DFT results

| crystal | system | method | remark | minimum segregation energy over all sites, relative to a substitutional site in bulk Al3Sc (negative if bound) [eV] |
|---|---|---|---|---|
| W substituting for Al at the Σ5 (310)[001] symmetric tilt grain boundary in L1_2-Al3Sc | one solute atom per 1.06 nm² | GGA-PBEsol | not checked against measurements | -1.41 |